r²SCAN+D4 gives TlBa2KI6 in #146 a volume per atom of 52.0 Å3/atom.